Simulation summary

With BEEF-vdW on rev-vdW-DF2 geometries, we obtain for an ordered monolayer of the thiol C12H10S (R-SH → RS* + ½ H2, R = biphenyl-4-yl) on bare RuAl(110) surface (molecules packed at 3.99 per nm², 2 to a cell) (remark: not checked against measurements; r2SCAN+rVV10's magnetism here may be an artefact) a reaction energy per molecule (from the uncoated surface and the gas, negative if favourable) of -2.12 eV and a work function of the uncoated surface of 4.91 eV.
Calculations on H_i-H_i in zirconium silicate (I41/amd, no. 141) (spin-1/2 center with charge +1 and roughly C1 symmetry) with PBEsol on HSE06 geometries (remark: this charge is never the stable one) yield a net spin on all the H atoms of 0.02 electrons, a net spin on all the O atoms of 0.22 electrons, a net spin on all the Si atoms of 0.03 electrons and a net spin on all the Zr atoms of 0.73 electrons.
Calculations on an O atom (in C3H6O2; bonded to H and C; donating an H bond to O) of reacted EtCOOH (turned into C4H9O2 (with CH3 from the slab, on Si)) on amorphous SiO2 terminated with 2.1 OSiMe3 and 2.1 OH per nm² (coverage 0.69 × 10¹⁴ cm⁻²) with r2SCAN on r2SCAN+rVV10 geometries (remark: one small patch, and a learned potential made the glass; the surface is metastable, as it has a lower form; other products may be lower) yield a Bader charge of O (ground state) of -1.17 e, a Bader charge of O (with the core hole, counting its charge) of -0.78 e and an adsorbate's gain of Bader electrons with the core hole (which overstates the charge transfer) of 0.27.
Calculations on P on Si's site with added H near the interface of Si4O5N2 on Si(001) (3.5 Å into the Si from interface 1) with DFT-r2SCAN (remark: one site in one model; its depth differs with its charge; not checked against measurements) yield a passivation reaction energy (negative if exothermic) exchanging atoms with H2 molecules (Fermi level at mid-gap of Si) of 0.57 eV.
With rev-vdW-DF2, we obtain for the elementary step Ti(CH3)Cl3* → TiCl3* + CH3* on Ti5Si3(0001) with mixed Si/Ti termination (remark: this method puts whole depositions too far uphill; the program warned about an electronic state) a reaction energy (each species adsorbed separately) of -1.97 eV.
Calculations on Ru in place of one Ta atom 0.6 Å below the N-terminated ε-TaN(10-11) surface with rev-vdW-DF2 yield a height of Ru above the clean surface's top atoms of -0.73 Å, a displacement of Ru from the lattice site of 0.22 Å, a distance from Ru to the nearest N of 2.04 Å, a distance from Ru to the nearest Ta of 2.75 Å, a Bader charge of Ru of 0.36 e and a largest displacement of a host atom of 0.09 Å.
With r2SCAN+rVV10, we obtain for perovskite SrZrO3 with 1 W substituting for Zr and 1 Sr vacancy per 8 formula units (lowest in energy of the arrangements tried, cell shape and volume relaxed, space group P1) (remark: not checked against measurements) a share of O in the valence band edge of 0.96, a share of W in the conduction band edge of 0.59, a share of Zr in the conduction band edge of 0.21 and a share of O in the conduction band edge of 0.18.
With DFT-HSE06, we obtain for F on S's site in free-standing monolayer SnS (puckered) (remark: the defect holds the carrier little better than the perfect sheet does; such values missed their lab check) a transition level above valence band (-1/-2) of 2.57 eV, a transition level below conduction band (-1/-2) of -0.34 eV and a transition level relative to the vacuum level (-1/-2) of -2.64 eV.
With r2SCAN+rVV10//rev-vdW-DF2, we obtain for NO adsorbed on Ir(111) precovered with 2.5 Me-amd per nm² (1.61 nm² cell, Me-amd: N,N'-dimethylacetamidinate) (remark: the same calculation in rev-vdW-DF2 missed its lab check on clean surfaces) an adsorption energy (negative if bound) of -2.52 eV.
With rev-vdW-DF2, we obtain for Mo(C6H6)(CO)3 adsorbed on Mo(110) already carrying 9.1 NH adsorbates per square nanometre (1.75 nm² of surface per periodic cell) (remark: the layer rearranges into a lower form than its reference) a shortest bond from adsorbate Mo to surface Mo of 2.89 Å, a shortest bond from adsorbate C to surface Mo of 2.10 Å, a shortest bond from adsorbate O to surface Mo of 2.08 Å, a longest Mo-C bond length within the adsorbate of 2.37 Å, a longest C-C bond length within the adsorbate of 1.43 Å and a longest C-O bond length within the adsorbate of 1.37 Å.
With DFT-r2SCAN, we obtain for a Ga atom (bonded to 4 O; 2.61 Å from the defect) at interstitial H (charge -1; as a hydroxyl; nearest metals Zn at 2.3 Å, Zn at 2.4 Å, Ga at 2.5 Å, Ga at 2.6 Å and Zn at 2.7 Å) in amorphous oxide with a metal composition of In:Ga:Zn = 2:3:1 (remark: not checked against measurements; a learned potential made the glass; metals trap two of the electrons, and in HSE06 such forms are almost never as stable as charge +1; without the cell's charged background, about 0.2 eV higher per unit of positive charge; with the core hole its sign may differ) an initial-state Ga 1s binding-energy shift (relative to its element's mean in the defect-free film) of -0.49 eV and an initial-state Ga 1s binding-energy shift (relative to the same atom without the defect) of -0.29 eV.
With rev-vdW-DF2, we obtain for a 6-atom nickel cluster supported on the bare (10-10) surface of wurtzite ZnO (putative global minimum, unreacted with the surface) (remark: the same calculation in r2SCAN+rVV10 missed its lab check; the program warned about an electronic state) a binding energy per atom against free atoms (positive if bound) of 3.50 eV.
With DFT-r2SCAN, we obtain for rock salt GaN with Zn on 4.17% of the cation sites and Ge on 4.17% of the cation sites (stress-free, one quasi-random Ga44Zn2Ge2N48 cell) (remark: not checked against measurements) a lattice constant a of 4.222 Å.
With DFT-r2SCAN, we obtain for an O vacancy with added 2 F near the interface of amorphous HfO2 on amorphous In2O3 (2.0 Å into the amorphous HfO2 from interface 1) (remark: one site in one model; a lower state of another sort isn't counted; a lower structure may be missing; its depth differs with its charge; not checked against measurements) a binding energy (positive if bound) relative to 2 separate atoms of interstitial F 5.1 Å into the amorphous HfO2 (Fermi level at mid-gap of amorphous In2O3) of 3.28 eV and a binding energy (positive if bound) relative to 2 separate atoms of interstitial F 5.1 Å into the amorphous HfO2 (Fermi level at the CBM of amorphous In2O3) of 3.28 eV.
With rev-vdW-DF2, we obtain for solid Fe(tBu-dad)2 (molecular crystal, space group Pnma, 4 formula units per primitive cell) a density of 1.189 g/cm³, a shortest lattice constant of 9.122 Å, a middle lattice constant of 13.420 Å and a longest lattice constant of 17.905 Å.
With ωB97X-D3(BJ), we obtain for the product complex of the vapor-phase ligand redistribution TaH2(CH3)Cl2 + AlH3 → TaH3Cl2 + AlH2(CH3) (S = 0) an entropy at 298 K and 1 bar relative to the separated reactants of -146.1 J/(mol K), a Ta-Al distance (additional bond between the two reactants) of 2.81 Å, a Ta-Al Mayer bond order (additional bond between the two reactants) of 0.42, a Ta-H distance (additional bond between the two reactants) of 1.88 Å, a Ta-H Mayer bond order (additional bond between the two reactants) of 0.52 and a total Hirshfeld charge on the first reactant's atoms of -0.07 e.
With r2SCAN with half a core hole, we obtain for an O atom (neighbours In at 2.05 Å (which has 5 O), In at 2.21 Å (6 O), In at 2.21 Å (5 O)) in amorphous In-Zn oxide (In:Zn = 5:1) (defect-free, quenched sample 7, 1 eV broadening, energy scale calibrated to ZnO's measured peak) (remark: such values missed their lab check; a learned potential made the glass) an onset of the O K-edge absorption (where the cross-section reaches 0.25 Mb) of 530.76 eV, a centroid of the O K-edge absorption (over 528 to 548 eV) of 538.02 eV, a peak energy of the O K-edge absorption (1st of 3 peaks) of 533.0 eV, a peak energy of the O K-edge absorption (2nd of 3 peaks) of 536.3 eV and a peak energy of the O K-edge absorption (3rd of 3 peaks) of 539.6 eV.
Calculations on an O atom (bonded to 2 In and 2 Ga; 2.55 Å from the defect) at an O vacancy holding one H (charge -1; as H on metal; the missing O was bonded to 2 In and 1 Ga; nearest metals Ga at 1.9 Å, In at 2.1 Å, In at 2.3 Å, In at 3.2 Å and Ga at 3.3 Å) in amorphous oxide of In and Ga in the atomic ratio 2:1 with DFT-r2SCAN (remark: such values missed their lab check; a learned potential made the glass; metals trap two of the electrons, and in HSE06 such forms are almost never as stable as charge +1) yield a quadrupole coupling C_Q of ¹⁷O of -3.26 MHz and a field-gradient asymmetry η of 0.49.
With r2SCAN with a full core hole, we obtain for an O atom (neighbours Ga at 1.80 Å (which has 4 O), Ga at 1.84 Å (3 O); 2.34 Å from the defect) at an O vacancy (charge 0; the missing O was bonded to 3 Ga; nearest metals Ga at 1.2 Å, Ga at 1.7 Å, Ga at 2.6 Å, Ga at 3.1 Å and Ga at 3.1 Å) in amorphous oxide of Ga and Zn in the atomic ratio 5:1 (remark: such values missed their lab check; a learned potential made the glass; includes a lasting rearrangement of the glass) a shift of the onset of the O K-edge absorption (relative to the same atom without the defect) of -1.13 eV and a shift of the centroid of the O K-edge absorption (relative to the same atom without the defect) of -0.49 eV.
Calculations on a Tc_Si center in β-silicon nitride (P63/m, no. 176) (charge +2, spin 1/2, about Cs symmetry, nucleus: Si with 4 N at 1.71 to 1.78 Å, 3.02 Å from the atom with the most spin, mean of 2 alike) with DFT-HSE06 (remark: the isotropic part lacks core polarization) yield a principal ²⁹Si hyperfine value (smallest in size) of -14.0 MHz, a principal ²⁹Si hyperfine value (middle in size) of -14.3 MHz and a principal ²⁹Si hyperfine value (largest in size) of -20.4 MHz.
Calculations on B-steps, running along a close-packed direction with triangular microfacets, on the (111) surface of nickel (Fm-3m, no. 225) (unreconstructed monolayer-high step modeled by a (331) vicinal slab with 5.0 Å terraces, at the Ni site having 9 neighbors within a radius of 2.94 Å) with DFT-PBEsol yield an outward displacement from the bulk site (normal to the vicinal surface) of -0.01 Å, a mean change in its bond lengths from the bulk of -0.8 %, a centre of its occupied d states (relative to the Fermi level) of -1.85 eV and an atomic magnetic moment of 0.71 μB.
Calculations on N_O-Si_Hf in HZO (Pc, no. 7) (polar orthorhombic phase, Hf and Zr in alternate (001) planes, charge +2, spin 1/2, on the O site with 2 Hf and 2 Zr at a mean 2.19 Å, about C1 symmetry, nucleus: Hf with 7 O at 2.09 to 2.24 Å, 3.5 Å from the atom with the most spin) with DFT-HSE06 (remark: the isotropic part lacks core polarization) yield an isotropic ¹⁷⁷Hf hyperfine coupling a of -4.73 MHz and an axial ¹⁷⁷Hf hyperfine coupling b (A∥ = a + 2b) of -0.34 MHz.
With binary-encounter-Bethe (BEB) theory on G0W0 levels//ωB97X-D3(BJ), we obtain for gaseous WCl5(NEt2) (name: pentachloro(diethylamido)tungsten) (remark: not checked against measurements) a total electron-impact ionization cross section at 70 eV of 36.6 Å², a total electron-impact ionization cross section at 100 eV of 35.1 Å², a total electron-impact ionization cross section at 200 eV of 27.3 Å², a total electron-impact ionization cross section at 500 eV of 15.7 Å² and a total electron-impact ionization cross section at 1000 eV of 9.47 Å².
Calculations on a Re_Mg center in Mg3CdTe4 (P-43m, no. 215) (alloy with an ordered atomic arrangement) with DD-RSH-CAM (remark: spin-orbit coupling matters here, and is left out; less sure for a partly filled d or f shell) yield a transition level above valence band (+2/+1) of 0.44 eV, a transition level below conduction band (+2/+1) of 2.92 eV, a transition level above valence band (+1/0) of 1.08 eV and a transition level below conduction band (+1/0) of 2.28 eV.